First-principles data

* oxygen interstitial (O_i) in the vicinity of the monolayer MoS2/a-HfO2 interface, 0.2 Å into the monolayer MoS2 from interface 2, bonded to 1 Hf + 1 S at charge 0, bonded to 1 H + 2 Hf at charge -2: r²SCAN+rVV10 (remark: one site in one model; one charge is only metastable; the same calculation in HSE06 missed its lab check) E_t − E_V (0/-1, ML MoS2) 1.82 eV